Computed values

Within PET-OMat-S+D3(BJ) (machine-learned potential), Sc2GeSe4 (R-3m) is found to have an elastic stiffness constant C44 of 5.98 GPa and a polycrystalline Poisson's ratio ν (Hill average) of 0.312.

Within AM05, Ti4Zn (I4/mmm) (+2.4% biaxial strain in the (100) plane) is found to have an average volume per atom of 16.4 Å^3/atom.

SbTeI (P3m1) was studied in HSE06+D3(BJ), where its calculated VBM–CBM gap equals 1.05 eV. Experimentally, SbTeI (phase not stated) has an optical gap of 1.25 eV (along c, light polarised E parallel to c).

CaF2 (calcium fluoride) (Fm-3m) ([001], [110] shear strain component = +2.25%) was studied in HSEsol, where its calculated smallest direct gap equals 9.560 eV. In experiments on unstrained CaF2 (fluorite, Fm-3m), the smallest direct gap is 11.7 eV (single crystal, Γ15-Γ1 interband transition, above exciton peak, reflection spectra).